Crystal; Symmetry; Theory; Result
Sn2GeS4; P21/c; r2SCAN+rVV10; stiffness matrix element C46 2.7 GPa
monoclinic Mn2CrSe3S; Cm; r²SCAN; "EFG tensor eigenvalue V_zz for Cr 1.03 ×10²¹ V/m²; Cr-site field-gradient asymmetry parameter 0.48; Cr NQCC (absolute value) 3.75 MHz; position of the highest-frequency peak in the chromium NQR spectrum 1.95 MHz; EFG tensor eigenvalue V_zz for S 3.51 ×10²¹ V/m²; S-site field-gradient asymmetry parameter 0.50"
Y3PdSn3Ge2; P-62m; r²SCAN; "Y 4d projected DOS at the Fermi level (states/eV per Y atom) 0.69; Pd 4d projected DOS at the Fermi level (states/eV per Pd atom) 0.25; Sn 5s projected DOS at the Fermi level (states/eV per Sn atom) 0.10; Sn 5p projected DOS at the Fermi level (states/eV per Sn atom) 0.33; Ge 4s projected DOS at the Fermi level (states/eV per Ge atom) 0.073; Ge 4p projected DOS at the Fermi level (states/eV per Ge atom) 0.32"
trigonal AgGaP2Se6; P-31c; r2SCAN+rVV10; "EFG tensor eigenvalue V_zz for Ag -1.99 ×10²¹ V/m²; Ag-site field-gradient asymmetry parameter 0.00; EFG tensor eigenvalue V_zz for Ga -1.27 ×10²¹ V/m²; Ga-site field-gradient asymmetry parameter 0.00; Ga NQCC (absolute value) 5.25 MHz; position of the highest-frequency peak in the gallium NQR spectrum 2.62 MHz"
orthorhombic ScPd2Sb; Pmmn; r²SCAN; "plasma frequency ω_p 1.91 eV; √⟨v_F²⟩ 4.53 ×10⁵ m/s; ρ_0λ product 65.2 ×10⁻¹⁶ Ω m²; lowest plasma frequency ω_p 1.71 eV; highest plasma frequency ω_p in any direction 2.18 eV; ρ_0λ along the best axis 52.8 ×10⁻¹⁶ Ω m²"
hexagonal TiVCAs; P-6m2; r²SCAN; "reflectance at 450 nm 41 %; reflectance at 550 nm 51 %; reflectance at 633 nm 54 %; reflectance at 650 nm 56 %"
monoclinic Rb3LiTl4Cl8; C2/m; r2SCAN+rVV10; ΔH_f -1.65 eV per atom
cubic V6WGe; Pm-3; r²SCAN; "closest V–V contact distance 2.36 angstrom; closest V–W contact distance 2.67 angstrom; closest V–Ge contact distance 2.68 angstrom"
monoclinic C10H16BrCuN4S2; C2/c; HSE; "theoretical minimum direct band gap 4.22 eV; theoretical energy gap including spin-orbit interaction 4.20 eV"
hexagonal Ti4InSiC2; P-6m2; r²SCAN; "modulus of rigidity 115 GPa; elastic modulus 276 GPa; Poisson ratio 0.20; calculated density 5.34 g cm⁻³; B 153 GPa; universal elastic anisotropy index 0.00"
triclinic Zr13Fe2; P-1; r²SCAN; "d ln M/d ln V 3.79; B 92.4 GPa"
rhombohedral HfAu4Al2; R-3m; r²SCAN; "bare Drude plasma energy 5.49 eV; minimum Drude plasma frequency over polarization directions 4.93 eV; lowest plasmon frequency 12.44 eV; plasmonic figure of merit −ε′/ε″ at 633 nm 0.73; solar absorptance of an opaque sample 32 %; T_vis of a 10 nm film 34 %"